When monoclinic In3Ga2AlN6 [Cm] is calculated with PBE, the m_e* is 0.08 m_e.
When monoclinic InGaAlP3 [Cm] is calculated with r2SCAN, the directional harmonic mean hole mass ⟨1/m_h*⟩⁻¹ is 0.275 m_e, the G_Hill is 46.55 GPa, the E_VRH is 117.3 GPa, the ν_H is 0.260 and the H_V (empirical estimate) is 7.029 GPa.
We ran LDA on orthorhombic SnO [Pmn21] (biaxially strained by +2.4% in the (010) plane) (remark: without LO-TO splitting) and found that its maximum zone-center phonon frequency (no LO-TO splitting) is 479 1/cm.
When trigonal Zr4Fe6AlSb [P-3m1] (AFM, alternating (0001) planes) is calculated with PBEsol, the magnetic moment is 0.0 Bohr magnetons per atom.
When monoclinic MnFe4Pd5 [P2/m] (in the unit cell of MnFe4Ni5) is calculated with r2SCAN+rVV10, the magnetic moment is 1.6 Bohr magnetons per atom.
We ran LDA on orthorhombic GaB3N2P2 [Amm2] and found that its average volume per atom is 10 Å3/atom.
When monoclinic FeZnSSe [Cm] is calculated with PBE, the ρ is 4.576 g cm⁻³, the mean NN distance is 2.354 angstrom, the unit-cell parameter a is 6.716 angstrom, the b is 3.928 angstrom, the c-axis lattice parameter is 6.741 angstrom and the lattice angle β of the conventional cell is 108.6 degrees.
We ran PBE+D3(BJ) on gamma-Ge3N4 [Fd-3m] and found that its total energy with respect to the I-43d structure is -20.61 meV/atom.